DFT results

According to ωB97M-V/SMD//B3LYP-D4, Si-O bond cleavage in Si(C6H5)(OH)2-OSiH3 by OH⁻ in water (cluster model of a low-k film or silane monolayer) (microsolvated by 3 extra waters, 1 mol/L etchant, associative route) (remark: this method missed its lab check) has a Gibbs free energy of activation ΔG‡ at 25 °C for the greatest climb from the reactants or any previously reached minimum of 43.1 kJ mol⁻¹, a log10 of the per-bond transition state theory rate in s⁻¹ at 25 °C in 1 M etchant of 5.2 and a log k2 (Eyring, per bond, k2 in M⁻¹ s⁻¹, 25 °C, infinite dilution) of 7.4.
At the PBE0-D3(BJ)/SMD//B3LYP-D4 level, hydrolytic Si–N scission mediated by aqueous NH3 in a Si(OH)3-NHSi(OH)3 cluster representing silicon nitride (3 additional explicit water molecules, 1 M etchant, associative pathway, not the lowest path found) (remark: this method missed its lab check; ωB97M-V's Si-N barriers are far below those from measured etch rates) shows a Gibbs free energy of activation ΔG‡ at 25 °C for the greatest climb from the reactants or any previously reached minimum of 59.3 kJ mol⁻¹.